Calculated properties

orthorhombic MgO [Ibam, No. 72], neutral O vacancy (VO) (site 1 of 3), 48-atom cell, Mg-rich; HSE06 (remark: doubtful: it includes the strain energy of another functional's geometry); formation energy: 1.08 eV
orthorhombic Hf2WIrO8 [Cmmm, No. 65], neutral Hf vacancy (VHf), 24-atom cell; HSE06 (remark: doubtful); calculated widest gap near the Fermi level: 1.076 eV
monoclinic ordered Sn0.25Ge0.75S0.5Te0.5 [Cm, No. 8]; HSE06; calculated band gap: 0.55 eV
trigonal ordered Ta0.5Nb0.5N [P-3m1, No. 164], S incorporated on the N sublattice (SN), 25% S; LDA; density of states within about 0.4 eV of the Fermi level: 0.432 states/eV per atom
monoclinic V9Ir [C2/m, No. 12], (010)-oriented surface, 6.3 Å film; HSE06 (remark: doubtful: it includes the strain energy of another functional's geometry); surface energy: 3.00 J/m²
monoclinic VSnSe4 [C2/m, No. 12]; MACE-MPA-0 (machine-learned potential) (remark: doubtful: it includes the strain energy of another functional's geometry); formation energy: -0.48 eV per atom
tetragonal ordered RhIn0.2Al0.8 [P4/mmm, No. 123], (101)-oriented surface, 8.7 Å film; r2SCAN+D3(BJ)-ATM; surface energy: 2.71 J/m²
monoclinic Mg2Zn4S5Se [Cm, No. 8], neutral S vacancy (VS) (site 3 of 5), 36-atom cell; HISS (remark: doubtful: the step to a band edge, which was taken from another method's bands, may not hold here); calculated widest gap near the Fermi level: 3.804 eV; calculated gap between filled and empty levels: 3.804 eV
rhombohedral FeTlO3 [R-3, No. 148]; SCAN (remark: not the ground state); net magnetic moment: 0.57 μB per atom
rhombohedral HgIn4P4S [R3m, No. 160], Sb incorporated on the S sublattice (SbS), 1 in 4; PBEsol; substitution energy: 1.72 eV
monoclinic FeNi4Al [C2/m, No. 12], (100)-oriented surface, 3.8 Å film; PBEsol+SOC; work function: 4.56 eV
Pd7Sn [Fm-3m]; HSE06; density of states within about 0.4 eV of the Fermi level: 0.706 states/eV per atom
orthorhombic MnFe14Zn [Cmmm, No. 65]; PBEsol+DMFT; largest lasting moment of a d shell in the paramagnet: 2.894 μB; largest instantaneous moment of a d shell: 3.244 μB
tetragonal BaAg2BSe4 [I-42m, No. 121], Al incorporated on the B sublattice (AlB), 1 in 4; rev-vdW-DF2; density of states within about 0.4 eV of the Fermi level: 0.349 states/eV per atom
tetragonal CsCl2 [I4/mmm, No. 139], (110)-oriented surface, 10.0 Å film; LDA; calculated band gap: 2.77 eV
tetragonal KIn2ClBr2 [I4/mmm, No. 139], (110)-oriented surface, 12.9 Å film; PBEsol; surface energy: 0.06 J/m²